First-principles data

- AlN in the flat-layer P6_3/mmc-type hexagonal structure (planarity imposed), 50% of cation sites occupied by Y, cell and ions relaxed to zero stress, single Al<sub>24</sub>Y<sub>24</sub>N<sub>48</sub> SQS cell: r2SCAN+rVV10 (remark: not checked against measurements) energy relative to the wurtzite phase 145.1 meV per formula unit
- rock salt-type AlN:Mg,Hf (8.33% Mg, 8.33% Hf, relative to all cations), cell and ions relaxed to zero stress, single Al<sub>40</sub>Mg<sub>4</sub>Hf<sub>4</sub>N<sub>48</sub> SQS cell: DFT (r2SCAN) (remark: the same calculation in r2SCAN+rVV10 missed its lab check) energy relative to the wurtzite phase 255.3 meV per formula unit
- layered h-AlN (constrained flat) with 33.3% Sc on the cation sublattice and the dopants restricted to every other c-plane, unstrained Al<sub>32</sub>Sc<sub>16</sub>N<sub>48</sub> supercell: r2SCAN+rVV10 (remark: not checked against measurements) energy relative to the wurtzite phase 101.8 meV per formula unit
- GaN:Be (layered hexagonal, planarity enforced, Be = 12.5% of cations, compensating V_N = 4.17% of N sites), cell and ions relaxed to zero stress, single Ga<sub>42</sub>Be<sub>6</sub>N<sub>46</sub> SQS cell: DFT-LDA (remark: not checked against measurements) energy relative to the wurtzite phase 444.2 meV per formula unit
- Zn+Ti co-substituted GaN in the zinc blende structure (cation site fractions: Zn 4.17%, Ti 4.17%), cell and ions relaxed to zero stress, single Ga<sub>44</sub>Zn<sub>2</sub>Ti<sub>2</sub>N<sub>48</sub> SQS cell: r2SCAN+rVV10 (remark: not checked against measurements) energy relative to the wurtzite phase 21.9 meV per formula unit
- layered hexagonal (held flat) GaN with Sc on 33.3% of the cation sites, with the dopants confined to every second basal plane, stress-free, Ga32Sc16N48 cell: DFT (r2SCAN) (remark: not checked against measurements) energy relative to the wurtzite phase 228.0 meV per formula unit
- rock salt AlN with Be on 16.7% of the cation sites and Hf on 16.7% of the cation sites, stress-free, one quasi-random Al32Be8Hf8N48 cell: DFT-LDA (remark: the same calculation in r2SCAN+rVV10 missed its lab check) energy relative to the wurtzite phase 138.8 meV per formula unit
- cation-anion co-doped bulk GaN in the graphite-like hexagonal phase (sheets held planar, Be replacing 2.08% of cations and O replacing 2.08% of anions), cell and ions relaxed to zero stress, single Ga<sub>47</sub>BeN<sub>47</sub>O SQS cell: DFT (r2SCAN) (remark: not checked against measurements) energy relative to the wurtzite phase 482.1 meV per formula unit
- beryllium and tin co-doped GaN, hexagonal BN-like polymorph with planarity enforced, 16.7% and 16.7% of cation sites respectively, cell and ions relaxed to zero stress, single Ga<sub>32</sub>Be<sub>8</sub>Sn<sub>8</sub>N<sub>48</sub> SQS cell: r2SCAN+rVV10 (remark: not checked against measurements) energy relative to the wurtzite phase 396.8 meV per formula unit
- zinc blende Al0.83Sc0.17N with Gd on 2.08% of the cation sites, stress-free, one quasi-random Al39Sc8GdN48 cell: HSE06 on r2SCAN+rVV10 geometries (remark: not checked against measurements) energy relative to the wurtzite phase 79.7 meV per formula unit
- AlN:Ca,O (rock salt, Ca cation fraction 4.17%, O anion fraction 4.17%), cell and ions relaxed to zero stress, single Al<sub>46</sub>Ca<sub>2</sub>N<sub>46</sub>O<sub>2</sub> SQS cell: r2SCAN+rVV10 (remark: this method missed its lab check) energy relative to the wurtzite phase 317.2 meV per formula unit
- rock salt AlN with Ca on 8.33% of the cation sites and Hf on 8.33% of the cation sites, stress-free, one quasi-random Al40Ca4Hf4N48 cell: r2SCAN+rVV10 (remark: this method missed its lab check) energy relative to the wurtzite phase 272.4 meV per formula unit
- rock-salt ZnO doped with 4.17 at.% Sr (cation basis), cell and ions relaxed to zero stress, single Zn<sub>46</sub>Sr<sub>2</sub>O<sub>48</sub> SQS cell: DFT (PBEsol) (remark: the same calculation in r2SCAN+rVV10 missed its lab check) energy relative to the wurtzite phase 223.1 meV per formula unit
- Al<sub>0.67</sub>Sc<sub>0.33</sub>N:Ca,O (rock salt, Ca cation fraction 4.17%, O anion fraction 4.17%), cell and ions relaxed to zero stress, single Al<sub>30</sub>Sc<sub>16</sub>Ca<sub>2</sub>N<sub>46</sub>O<sub>2</sub> SQS cell: DFT (PBEsol) (remark: the same calculation in r2SCAN+rVV10 missed its lab check) energy relative to the wurtzite phase 59.4 meV per formula unit
- zinc blende Al0.67Sc0.33N with Ge on 12.5% of the cation sites and compensating vacancies on 4.17% of the cation sites, stress-free, one quasi-random Al24Sc16Ge6N48 cell: r2SCAN+rVV10 (remark: not checked against measurements) energy relative to the wurtzite phase 99.4 meV per formula unit
- AlN:Zn,O (rock salt, Zn cation fraction 2.08%, O anion fraction 2.08%), cell and ions relaxed to zero stress, single Al<sub>47</sub>ZnN<sub>47</sub>O SQS cell: DFT (PBEsol) (remark: the same calculation in r2SCAN+rVV10 missed its lab check) energy relative to the wurtzite phase 219.9 meV per formula unit
- Si-substituted GaN in the rocksalt structure (cation-site occupancy: 18.8% Si, 6.25% compensating vacancies), cell and ions relaxed to zero stress, single Ga<sub>36</sub>Si<sub>9</sub>N<sub>48</sub> SQS cell: DFT (r2SCAN) (remark: the same calculation in r2SCAN+rVV10 missed its lab check) energy relative to the wurtzite phase 786.5 meV per formula unit
- rock salt-type GaN:Zn,Ti (8.33% Zn, 8.33% Ti, relative to all cations), cell and ions relaxed to zero stress, single Ga<sub>40</sub>Zn<sub>4</sub>Ti<sub>4</sub>N<sub>48</sub> SQS cell: DFT (PBEsol) (remark: the same calculation in r2SCAN+rVV10 missed its lab check) energy relative to the wurtzite phase 689.1 meV per formula unit
- zincblende AlN with 4.17% of the cations replaced by Be and 4.17% of the anions by O, cell and ions relaxed to zero stress, single Al<sub>46</sub>Be<sub>2</sub>N<sub>46</sub>O<sub>2</sub> SQS cell: HSE06 on r2SCAN+rVV10 geometries (remark: not checked against measurements) energy relative to the wurtzite phase 52.5 meV per formula unit
- rock-salt Ga<sub>0.75</sub>Sc<sub>0.25</sub>N doped with 4.17 at.% La (cation basis), cell and ions relaxed to zero stress, single Ga<sub>34</sub>Sc<sub>12</sub>La<sub>2</sub>N<sub>48</sub> SQS cell: DFT-LDA (remark: the same calculation in r2SCAN+rVV10 missed its lab check) energy relative to the wurtzite phase 445.7 meV per formula unit
- layered h-AlN (constrained flat) with 50% Sc on the cation sublattice and the dopants restricted to every other c-plane, unstrained Al<sub>24</sub>Sc<sub>24</sub>N<sub>48</sub> supercell: DFT (r2SCAN) (remark: not checked against measurements) energy relative to the wurtzite phase 81.6 meV per formula unit
- layered hexagonal (held flat) GaN with Zn on 6.25% of the cation sites and Mo on 2.08% of the cation sites, stress-free, one quasi-random Ga44Zn3MoN48 cell: r2SCAN+rVV10 (remark: not checked against measurements) energy relative to the wurtzite phase 428.4 meV per formula unit
- zincblende AlN with 4.17% of the cations replaced by Ti and 4.17% of the anions by C, cell and ions relaxed to zero stress, single Al<sub>46</sub>Ti<sub>2</sub>C<sub>2</sub>N<sub>46</sub> SQS cell: DFT (r2SCAN) (remark: not checked against measurements) energy relative to the wurtzite phase 50.5 meV per formula unit
- rock-salt ZnO doped with 50 at.% Cd (cation basis), cell and ions relaxed to zero stress, single Zn<sub>24</sub>Cd<sub>24</sub>O<sub>48</sub> SQS cell: DFT-LDA (remark: the same calculation in r2SCAN+rVV10 missed its lab check; an electronic state is unsure) energy relative to the wurtzite phase 91.4 meV per formula unit